We ran PET-OMat-S (machine-learned potential) on TiV₆Mo₅ (010) in No. 65 (film thickness 19.4 Å) and found that its surface formation energy is 2.55 J m⁻².
We ran r2SCAN meta-GGA on Sc₃SiN (100) in No. 127 (film thickness 6.0 Å) and found that its surface formation energy is 1.45 J m⁻².
We ran EAM (force field) on TaPt (110) in No. 123 (film thickness 5.9 Å) and found that its surface formation energy is 1.99 J m⁻².
We ran DFT (PBEsol) on BaSnF₆ (001) in No. 225 (film thickness 4.5 Å) and found that its surface formation energy is 0.26 J m⁻².